First-principles data

With rev-vdW-DF2//r²SCAN+rVV10, we obtain for the reaction Sc* + 3 F* + 2 CF3COOH(g) → Sc vacancy + ScF(CF3COO)2(g) + 2 HF(g) at a top Sc atom (originally bonded to 5 F) on ScF3(100) (5-fold-coordinated site) (1.62 nm² supercell) (remark: r2SCAN+rVV10 missed its lab check on which materials etch; includes a rearrangement of the surface; the vacancy's form may be peculiar to r2SCAN+rVV10) an overall reaction energy per atom removed of 4.71 eV.
Calculations on the reaction In* + 3 F* + DME(g) → In vacancy + InF3(DME)(g) (DME = 1,2-dimethoxyethane) at a top In atom (originally bonded to 6 F) on (01-12) facet of InF3 (1.17 nm² supercell) with RPBE//r²SCAN+rVV10 (remark: not checked against measurements) yield an overall reaction energy per atom removed of 2.46 eV.
Calculations on the reaction Hf* + 4 F* + 3 HI(g) → Hf vacancy + HfFI3(g) + 3 HF(g) at a top Hf atom (originally bonded to 6 F) on glassy HfOF2 (1.39 nm² supercell) with rev-vdW-DF2//r²SCAN+rVV10 (remark: r2SCAN+rVV10 missed its lab check on which materials etch; one site of one small amorphous model) yield an overall reaction energy per atom removed of 3.34 eV.
With rev-vdW-DF2//r²SCAN+rVV10, we obtain for the reaction Cd* + 2 F* + 2 SiH4(g) → Cd vacancy + CdH2(g) + 2 SiH3F(g) at a top Cd atom (originally bonded to 7 F) on (111) facet of CdF2 (1.50 nm² supercell) (remark: r2SCAN+rVV10 missed its lab check on which materials etch) an overall reaction energy per atom removed of 2.01 eV.
With HSE06-D3(BJ)//r²SCAN+rVV10, we obtain for the reaction Co* + 2 Cl* + HBr(g) → CoClBr(g) + HCl(g) at the added Co atom (originally bonded to 4 Cl) on CoCl2(10-14) carrying one additional CoCl2 formula unit (1.49 nm² supercell) (remark: r2SCAN+rVV10 missed its lab check on which materials etch) an overall reaction energy per atom removed of 1.28 eV.
With RPBE//r²SCAN+rVV10, we obtain for the reaction Hf* + 4 F* + CH3SH(g) → Hf vacancy + HfF3(SCH3)(g) + HF(g) at a top Hf atom (originally bonded to 6 F; already out on the surface, 6.3 Å from its lattice site) on fluorinated m-HfO2(-111) with 18.3 F/nm² (reconstructed surface, 1.31 nm² cell) (remark: r2SCAN+rVV10 missed its lab check on which materials etch; the surface has many rebuilt forms, and lower ones may exist; the surface is metastable, as it has a lower form) an overall reaction energy per atom removed of 1.90 eV.
Calculations on the reaction Ga* + 3 F* + NH3(g) → Ga vacancy + GaF3(NH3)(g) at a top Ga atom (originally bonded to 5 F) on glassy GaF3 (1.39 nm² supercell) with r²SCAN+rVV10 (remark: not checked against measurements; one site of one small amorphous model) yield an overall reaction energy per atom removed of 1.37 eV.
Calculations on the reaction Ca* + 2 HCl(g) + 2 NH3(g) → Ca vacancy holding 2 H + CaCl2(NH3)2(g) at a top Ca atom (originally bonded to 5 O) on CaO (100) surface, no adsorbates (1.37 nm² supercell) with RPBE//r²SCAN+rVV10 (remark: not checked against measurements) yield an overall reaction energy per atom removed of -1.96 eV.
Calculations on the reaction Mg* + 2 Hdmae(g) → Mg vacancy holding 2 H + Mg(dmae)2(g) (dmae = 2-dimethylaminoethoxide) at a top Mg atom (originally bonded to 5 O) on MgO (100) surface, no adsorbates (1.41 nm² supercell) with rev-vdW-DF2//r²SCAN+rVV10 (remark: r2SCAN+rVV10 missed its lab check on which materials etch) yield an overall reaction energy per atom removed of 1.29 eV.
Calculations on the etch reaction LiF(s) + 2 N2H4(g) → LiF(N2H4)2(g) of bulk solid LiF (Fm-3m) with rev-vdW-DF2//r²SCAN+rVV10 (remark: only r2SCAN+rVV10 has a lab check's verdict) yield an overall reaction energy per atom removed of 0.88 eV.
With HSE06-D3(BJ)//r²SCAN+rVV10, we obtain for the reaction Mn* + 2 Cl* + 2 HI(g) → Mn vacancy + MnI2(g) + 2 HCl(g) at a top Mn atom (originally bonded to 5 Cl) on (10-14) facet of MnCl2 (1.58 nm² supercell) (remark: r2SCAN+rVV10 missed its lab check on which materials etch) an overall reaction energy per atom removed of 2.69 eV.
With ωB97M-V//r²SCAN+rVV10, we obtain for the etch reaction LaF3(s) + 2 CH3SH(g) → LaF(SCH3)2(g) + 2 HF(g) of bulk solid LaF3 (P-3c1) (remark: only r2SCAN+rVV10 has a lab check's verdict) an overall reaction energy per atom removed of 6.64 eV.
Calculations on the reaction Cr* + 3 F* + SiCl4(g) → Cr vacancy + CrF2Cl(g) + SiFCl3(g) at a top Cr atom (originally bonded to 5 F) on CrF3(01-12) (5-fold-coordinated site) (1.27 nm² supercell) with HSE06-D3(BJ)//r²SCAN+rVV10 (remark: r2SCAN+rVV10 missed its lab check on which materials etch; includes a rearrangement of the surface) yield an overall reaction energy per atom removed of 5.21 eV.
Calculations on the reaction Ca* + 2 F* + SiH4(g) → Ca vacancy + CaHF(g) + SiH3F(g) at a top Ca atom (originally bonded to 7 F) on (111) facet of CaF2 (1.52 nm² supercell) with rev-vdW-DF2//r²SCAN+rVV10 (remark: r2SCAN+rVV10 missed its lab check on which materials etch) yield an overall reaction energy per atom removed of 7.05 eV.
Calculations on the reaction Zn* + 2 F* + SiBr4(g) → ZnFBr(g) + SiFBr3(g) at the added Zn atom (originally bonded to 5 F) on ZnF2(110) carrying one additional ZnF2 formula unit (1.65 nm² supercell) with r²SCAN+rVV10 (remark: this method missed its lab check on which materials etch) yield an overall reaction energy per atom removed of 1.17 eV.
Calculations on the etch reaction SrF2(s) + 2 pyridine(g) → SrF2(py)2(g) (py = pyridine) of bulk solid SrF2 (Fm-3m) with RPBE//r²SCAN+rVV10 (remark: only r2SCAN+rVV10 has a lab check's verdict) yield an overall reaction energy per atom removed of 1.94 eV.
Calculations on the reaction Y* + 3 F* + 3 Si(CH3)3(OCH3)(g) → Y vacancy + Y(OCH3)3(g) + 3 SiF(CH3)3(g) at a top Y atom (originally bonded to 3 O and 3 F) on fluorinated bixbyite Y2O3(111), with 3.1 F per nm² (1.94 nm² cell) with rev-vdW-DF2//r²SCAN+rVV10 (remark: r2SCAN+rVV10 missed its lab check on which materials etch) yield an overall reaction energy per atom removed of 8.05 eV.
With rev-vdW-DF2//r²SCAN+rVV10, we obtain for the reaction La* + 3 Cl* + PEt3(g) → La vacancy + LaCl3(PEt3)(g) at a top La atom (originally bonded to 8 Cl) on LaCl3(10-10) (1.96 nm² cell) (remark: not checked against measurements) an overall reaction energy per atom removed of 3.23 eV.
Calculations on the reaction Fe* + 2 Cl* + Hhfac(g) → Fe vacancy + FeCl(hfac)(g) + HCl(g) at a top Fe atom (originally bonded to 5 Cl) on (10-14) facet of FeCl2 (1.50 nm² supercell) with r²SCAN+rVV10 (remark: this method missed its lab check on which materials etch; includes a rearrangement of the surface; the vacancy's form may be peculiar to r2SCAN+rVV10) yield an overall reaction energy per atom removed of 1.97 eV.
With HSE06-D3(BJ)//r²SCAN+rVV10, we obtain for the etch reaction SnF4(s) + CH3CN(g) → SnF4(CH3CN)(g) of bulk solid SnF4 (I4/mmm) (remark: only r2SCAN+rVV10 has a lab check's verdict) an overall reaction energy per atom removed of 0.96 eV.
Calculations on the etch reaction CuCl(s) + Hdmae(g) → Cu(dmae)(g) + HCl(g) (dmae = 2-dimethylaminoethoxide) of bulk solid CuCl (F-43m) with HSE06-D3(BJ)//r²SCAN+rVV10 (remark: only r2SCAN+rVV10 has a lab check's verdict) yield an overall reaction energy per atom removed of 3.56 eV.
Calculations on the reaction Zr* + 4 F* + 3 C2H6(g) → Zr vacancy + ZrF(C2H5)3(g) + 3 HF(g) at a top Zr atom (originally bonded to 6 F) on amorphous ZrF4 (1.39 nm² cell) with HSE06-D3(BJ)//r²SCAN+rVV10 (remark: r2SCAN+rVV10 missed its lab check on which materials etch; one site of one small amorphous model) yield an overall reaction energy per atom removed of 10.01 eV.
With ωB97M-V//r²SCAN+rVV10, we obtain for the reaction Ga* + 3 F* + CF3COOH(g) → Ga vacancy + GaF2(CF3COO)(g) + HF(g) at a top Ga atom (originally bonded to 3 F and 2 O) on fluorinated β-Ga2O3(010) with 11.6 F/nm² (1.37 nm² supercell) (remark: r2SCAN+rVV10 missed its lab check on which materials etch; the surface is metastable, as it has a lower form) an overall reaction energy per atom removed of 4.59 eV.
With RPBE//r²SCAN+rVV10, we obtain for the reaction Hf* + 4 F* + 4 Hhfac(g) → Hf vacancy + Hf(hfac)4(g) + 4 HF(g) at a top Hf atom (originally bonded to 6 F) on (-111) facet of HfF4 (1.78 nm² supercell) (remark: r2SCAN+rVV10 missed its lab check on which materials etch) an overall reaction energy per atom removed of 2.47 eV.